Calculated properties

1. Al$_{2}$Cl$_{6}$ on the hydroxylated (0001) face of alpha-phase Al$_{2}$O$_{3}$ bearing 15.3 bridging OH nm⁻², undissociated, 0.73 molecules/nm²: r2SCAN+rVV10 (remark: not checked against measurements; partly dissociated, with a bond stretched by over 18%) adsorption energy E$_{ads}$ (negative = exothermic) -3.24 eV
2. SiHMe3 adsorbed on hydroxylated monoclinic HfO2(-111), with 2.3 terminal OH and 2.3 bridging OH per nm², undissociated, 0.76 molecules/nm²: rev-vdW-DF2//r2SCAN+rVV10 (remark: not checked against measurements) adsorption energy E$_{ads}$ (negative = exothermic) -0.66 eV
3. atomic F adsorbed on amorphous SiO2 with 4.1 F per nm², adsorbate loading of 0.69 per nm²: r2SCAN+rVV10 (remark: not checked against measurements; one small patch, and a learned potential made the glass; the surface is metastable, as it has a lower form; a bond of the surface opens) adsorption energy E$_{ads}$ (negative = exothermic) -1.71 eV, energy of adsorption from half an isolated F$_{2}$ molecule -0.85 eV
4. H$_{2}$ on Ru(0001) with 6.9 preadsorbed Cl atoms per nm², slab cell with a surface area of 1.02 nm²: r2SCAN+rVV10//rev-vdW-DF2 (remark: the same calculation in rev-vdW-DF2 missed its lab check on clean surfaces) E$_{ads}$ (negative if bound) -0.04 eV
5. HfCl$_{4}$ on the fully Si–Cl terminated Si(111) surface, undissociated, 0.87 molecules/nm²: HSE06-D3//r2SCAN+rVV10 (remark: not checked against measurements) adsorption energy E$_{ads}$ (negative = exothermic) -0.45 eV
6. CH$_{3}$OH on Rh(111) with 3.0 preadsorbed CH$_{2}$CHCH$_{2}$ per nm², slab cell with a surface area of 1.01 nm²: r2SCAN+rVV10//rev-vdW-DF2 (remark: the same calculation in rev-vdW-DF2 missed its lab check on clean surfaces; the slab's lower magnetic state isn't used) E$_{ads}$ (negative if bound) -0.58 eV